Computed values

C2H4 adsorbate on the NiAl(110) slab with mixed Al–Ni termination and a pre-existing adlayer of 6.4 Al(CH3) units per nm², A = 0.94 nm² / r²SCAN+rVV10//rev-vdW-DF2 (remark: the same calculation in rev-vdW-DF2 missed its lab check on clean surfaces; it binds differently on the clean surface) / weakening of adsorption relative to the clean surface (positive if weaker): 0.49 eV
adsorbed COOH on a ruthenium (0001) surface already covered with 1.3 ethylbenzene molecules per square nanometer, 1.59 nm² cell, PhEt: ethylbenzene / r²SCAN+rVV10//rev-vdW-DF2 (remark: the same calculation in rev-vdW-DF2 missed its lab check on clean surfaces; the clean surface's cell may differ in width) / weakening of adsorption relative to the clean surface (positive if weaker): -0.30 eV
SiHCl2 on Si-terminated tetragonal MoSi2(112) with 16.9 preadsorbed Si atoms/nm², A = 1.24 nm² / r²SCAN+rVV10//rev-vdW-DF2 (remark: the same calculation in rev-vdW-DF2 missed its lab check on clean surfaces; the surface itself rearranges; the layer rearranges into a lower form than its reference; an adsorbed state may be short-lived; the layer has a lower arrangement that the search missed) / weakening of adsorption relative to the clean surface (positive if weaker): -0.04 eV
Rh(cyclo[CCHCHCHCH])(CO)2 adsorbed on Rh(111) precovered with 5.7 CO per nm², A = 1.57 nm² / r²SCAN+rVV10//rev-vdW-DF2 (remark: the same calculation in rev-vdW-DF2 missed its lab check on clean surfaces; a ligand is bound by another atom than usual; the slab's lower magnetic state isn't used) / weakening of adsorption relative to the clean surface (positive if weaker): 0.14 eV
MoCl4 adsorbed on Mo(110) precovered with 10.7 H per nm², 1.12 nm² cell / rev-vdW-DF2 (remark: this method missed its lab check on clean surfaces; it may split as it lands; an adsorbed state may be short-lived) / weakening of adsorption relative to the clean surface (positive if weaker): 1.30 eV
RuF3 adsorbed on the Al-terminated RuAl(100) surface pre-covered by 11.2 F nm⁻², A = 1.07 nm² / RPBE//rev-vdW-DF2 (remark: the same calculation in rev-vdW-DF2 missed its lab check on clean surfaces; the surface itself rearranges; the layer rearranges into a higher form than its reference, and a lower one may exist; an adsorbed state may be short-lived) / weakening of adsorption relative to the clean surface (positive if weaker): 3.64 eV
H2 adsorbed on Al-terminated θ-CuAl2(001) precovered with 2.7 (Cp) per nm², 1.83 nm² cell / RPBE//rev-vdW-DF2 (remark: the same calculation in rev-vdW-DF2 missed its lab check on clean surfaces; the clean surface's cell may differ in width) / weakening of adsorption relative to the clean surface (positive if weaker): 0.04 eV
CH3 adsorbed on Ir(111) precovered with 1.9 (MeCp) per nm², 1.61 nm² cell / r²SCAN+rVV10//rev-vdW-DF2 (remark: the same calculation in rev-vdW-DF2 missed its lab check on clean surfaces; the clean surface's cell may differ in width) / weakening of adsorption relative to the clean surface (positive if weaker): 0.02 eV
Co(CH3NC(CH3)NCH2) adsorbed on Co/Si-terminated CoSi(100) precovered with 6.8 SiCl per nm², A = 1.17 nm² / RPBE//rev-vdW-DF2 (remark: the same calculation in rev-vdW-DF2 missed its lab check on clean surfaces; the layer has a lower arrangement that the search missed; it binds differently on the clean surface) / weakening of adsorption relative to the clean surface (positive if weaker): 1.16 eV
atomic I adsorbed on Ru/Si-terminated CsCl-type RuSi(110) precovered with 2.9 Me-amd per nm², 1.7 nm² cell, Me-amd: N,N'-dimethylacetamidinate / optB88-vdW//rev-vdW-DF2 (remark: the same calculation in rev-vdW-DF2 missed its lab check on clean surfaces; the layer rearranges into a higher form than its reference, and a lower one may exist; the clean surface's cell may differ in width) / weakening of adsorption relative to the clean surface (positive if weaker): -0.02 eV
SiHCl3 adsorbed on Si-terminated C54-TiSi2(111) precovered with 8.8 Si per nm², 1.36 nm² cell / RPBE//rev-vdW-DF2 (remark: the same calculation in rev-vdW-DF2 missed its lab check on clean surfaces; a pose with a barely broken bond is lower; an adsorbed state may be short-lived) / weakening of adsorption relative to the clean surface (positive if weaker): 0.03 eV
Co(CH2CHCH2)(CO)3 adsorbed on Al/Co-terminated CoAl(110) precovered with 6.3 CH3 per nm², 1.6 nm² cell / RPBE//rev-vdW-DF2 (remark: the same calculation in rev-vdW-DF2 missed its lab check on clean surfaces; the program warned about an electronic state; it binds differently on the clean surface) / weakening of adsorption relative to the clean surface (positive if weaker): -0.17 eV